{"compound": "HfTiN2", "space_group": "P4/mmm", "method": "PBEsol", "remark": "without LO-TO splitting", "highest phonon wavenumber at q = 0 (without LO–TO splitting) [cm-1]": 575}
{"compound": "Al2TeSe", "space_group": "R3m", "method": "vdW-DF-C09", "remark": "without LO-TO splitting", "highest phonon wavenumber at q = 0 (without LO–TO splitting) [cm-1]": 444}
{"compound": "InGaAlAs3", "space_group": "Cm", "method": "SevenNet-l3i5 (machine-learned potential)", "remark": "without LO-TO splitting", "highest phonon wavenumber at q = 0 (without LO–TO splitting) [cm-1]": 326}
{"compound": "CdHgTe2", "space_group": "R3m", "method": "PBE", "remark": "without LO-TO splitting", "highest phonon wavenumber at q = 0 (without LO–TO splitting) [cm-1]": 132}
{"compound": "BeZnSeTe", "space_group": "Pmm2", "system": "+1.2% (100) biaxial strain", "method": "PBE+D3(BJ)", "remark": "without LO-TO splitting", "highest phonon wavenumber at q = 0 (without LO–TO splitting) [cm-1]": 414}
{"compound": "VCoSi", "space_group": "F-43m", "method": "LDA", "remark": "without LO-TO splitting", "highest phonon wavenumber at q = 0 (without LO–TO splitting) [cm-1]": 384}
{"compound": "SrBaZr2O6", "space_group": "Amm2", "method": "SevenNet-0+D3(BJ) (machine-learned potential)", "remark": "without LO-TO splitting", "highest phonon wavenumber at q = 0 (without LO–TO splitting) [cm-1]": 758}
{"compound": "NbTi2SnO8", "space_group": "Imm2", "method": "SevenNet-0 (machine-learned potential)", "remark": "without LO-TO splitting", "highest phonon wavenumber at q = 0 (without LO–TO splitting) [cm-1]": 653}